Formula, Case, Method, Remark, Lower limit of log_10[R_uptake(Mo(110))/R_uptake(Si3N4)] at 400 °C, "log10(uptake rate on Mo(110) / uptake rate on Si3N4) at 400 °C, upper limit"
"clean Mo(110) vs. a-Si3N4, σ(NH2) = 4.3 nm⁻², σ(NH) = 4.3 nm⁻²", "initial uptake of MoO2Cl2 after the inhibitor CF3COOH (100 Pa; a layer with a one-molecule gap in each cell wherever it stays), gas-phase precursor at a pressure of 10 Pa", transition-state theory on r2SCAN+rVV10 (no better than guessing on published processes), "this method missed its lab check on sticking probabilities; first steps on ideal surfaces, not a film's selectivity; one patch of a glass that a learned potential made; the limits are for a further step that takes 1 s or no time; the slab has a lower form; this approach missed its lab check on selectivity; uptake on Mo(110) is rough; uptake on Si3N4 may be too high", 2.1, 5.9